Computed values

ScIn2GaN4 (space group P3m1), -2.4% biaxial strain in the (0001) plane by WC => electron effective mass 0.15 electron masses
InGa2ScN4 (space group P-42m) by GGA-PBE => calculated smallest direct gap 1.885 eV
NaAs (space group #123) by MACE-MPA-0 (machine-learned potential) => lowest optical phonon at the zone centre (negative if imaginary) 111.6 cm⁻¹
CrIrK6F12 (space group #166), pressure: 4 GPa by GGA-PBE => change in volume -8.166 %
Al4AsN3 (space group #8) by r²SCAN => formation energy -1.02 eV per atom
InMn2BiO6 (space group #146) by r²SCAN => largest spin moment on one atom 4.077 μB
Ru7Ir3 (space group P3m1) by GGA-PBE => formation energy -0.03 eV per atom
Ga3YO6 (space group #146), (0001) plane strained biaxially by -3%, remaining dimensions unchanged by HSE06@PBE => calculated band gap 4.80 eV